Calculated properties

## Ru(0001), with a full layer of H in fcc hollows, Hf atom (in C12H33HfN4, which has no bond to the surface; bonded to 4 N) of reacted Hf(NEtMe)4 (turned into C12H33HfN4 (with H from the slab, with no bond to the surface)), coverage 0.63 per nm²
r²SCAN+rVV10 results
remark: other products may be lower
min. Hf-N bond distance: 1.99 Å
largest bonded Hf–N distance: 2.34 Å
height z (z = 0 at the top heavy atom of the adsorbate-free surface): 4.7 Å